Calculated properties

a-HfO2 on a-In3GaZn2O8, interstitial O (charge 0; 1.0 Å into the amorphous HfO2 from the interface; nearest its centre are O at 0.0 Å, O at 1.4 Å and Zn at 2.1 Å) in a stack by PBEsol on HSE06 geometries (remark: atoms' shifts narrowly missed their lab check; one small model of the interface) => initial-state O 1s binding energy shift due to the defect, for a single atom 3.0 Å from the defect centre -0.11 eV, defect-induced O 1s XPS binding energy shift in the initial-state approximation for the one atom of the lower-valued of 2 types located 3.1 Å from the center of the defect -0.13 eV, initial-state O 1s core-level shift (CLS) in binding energy due to the defect for a single atom at 3.1 Å from its centre (higher in value of 2 inequivalent sites there) -0.05 eV, defect-induced O 1s XPS binding energy shift in the initial-state approximation for the one atom of the lower-valued of 2 types located 3.2 Å from the center of the defect 0.10 eV, initial-state O 1s core-level shift (CLS) in binding energy due to the defect for a single atom at 3.2 Å from its centre (higher in value of 2 inequivalent sites there) 0.17 eV, initial-state O 1s binding energy shift due to the defect, for a single atom 3.3 Å from the defect centre -0.04 eV
SiO2 film on (1-100)-oriented 4H-SiC, Si on C's site (charge 0; 0.2 Å into the amorphous SiO2 from the interface; nearest its centre are Si at 0.0 Å, O at 1.6 Å and Si at 2.2 Å) in a stack by PBEsol on HSE06 geometries (remark: atoms' shifts narrowly missed their lab check; one small model of the interface) => initial-state O 1s binding energy shift due to the defect, for a single atom 3.2 Å from the defect centre -0.17 eV, change in C 1s binding energy on introducing the defect (initial-state model, 2-atom average for the lower-valued of 2 kinds of site 3.3 Å from the defect centre) -0.10 eV, defect-induced ΔE_B(C 1s) (initial state, averaged over 3 atoms 3.3 Å from the defect center, higher of 2 distinct values there) -0.05 eV, initial-state O 1s binding energy shift due to the defect, for a single atom 3.3 Å from the defect centre 0.13 eV, initial-state C 1s binding energy shift due to the defect, for a single atom 3.4 Å from the defect centre 0.17 eV, initial-state C 1s binding energy shift due to the defect, for a single atom 3.5 Å from the defect centre 0.06 eV
a-HfO2 on a-SiO2, interstitial H (charge +1; 0.9 Å into the amorphous SiO2 from the interface; nearest its centre are H at 0.0 Å, O at 1.0 Å and O at 1.7 Å) in a stack by PBEsol on HSE06 geometries (remark: atoms' shifts narrowly missed their lab check; one small model of the interface) => defect-induced O 1s XPS binding energy shift in the initial-state approximation for the one atom of the lower-valued of 2 types located 3.5 Å from the center of the defect 0.39 eV, initial-state O 1s core-level shift (CLS) in binding energy due to the defect for a single atom at 3.5 Å from its centre (higher in value of 2 inequivalent sites there) 0.50 eV, initial-state O 1s binding energy shift due to the defect, for a single atom 3.6 Å from the defect centre 0.28 eV
orthorhombic Hf0.5Zr0.5O2 slab between the (111) surfaces of two TiN electrodes, with a further 5.6 O atoms per square nanometre, H on O's site (1.2 Å outside the electrode's outer plane that the polarization points away from; nearest its centre are H at 0.0 Å, Ti at 2.0 Å and Ti at 2.0 Å) in a stack by PBEsol on r2SCAN geometries (remark: atoms' shifts narrowly missed their lab check; one small model of the interface; the oxide has a head-to-head domain wall) => change in O 1s binding energy on introducing the defect (initial-state model, 4-atom average for the lower-valued of 2 kinds of site 3.0 Å from the defect centre) 0.05 eV, initial-state O 1s core-level shift (CLS) in binding energy due to the defect for a single atom at 3.0 Å from its centre (higher in value of 2 inequivalent sites there) 0.10 eV, initial-state O 1s binding energy shift due to the defect, for a single atom 3.1 Å from the defect centre 0.04 eV, initial-state O 1s binding energy shift due to the defect, for a single atom 3.2 Å from the defect centre 0.03 eV, initial-state Zr 3d binding energy shift due to the defect, for a single atom 3.3 Å from the defect centre -0.04 eV
amorphous Al2O3 on amorphous SiO2, interstitial H (charge -1; 4.5 Å into the amorphous SiO2 from the interface; nearest its centre are H at 0.0 Å, Si at 1.5 Å and O at 2.3 Å) in a stack by PBEsol on HSE06 geometries (remark: atoms' shifts narrowly missed their lab check; one small model of the interface) => initial-state O 1s binding energy shift due to the defect, for a single atom 2.9 Å from the defect centre -0.76 eV, initial-state Si 2p binding energy shift due to the defect, for a single atom 3.1 Å from the defect centre -1.35 eV, defect-induced O 1s XPS binding energy shift in the initial-state approximation for the one atom of the lower-valued of 2 types located 3.2 Å from the center of the defect -0.87 eV, initial-state O 1s core-level shift (CLS) in binding energy due to the defect for a single atom at 3.2 Å from its centre (higher in value of 2 inequivalent sites there) -0.71 eV, initial-state Si 2p binding energy shift due to the defect, for a single atom 3.3 Å from the defect centre -1.52 eV, initial-state Si 2p binding energy shift due to the defect, for a single atom 3.4 Å from the defect centre -0.67 eV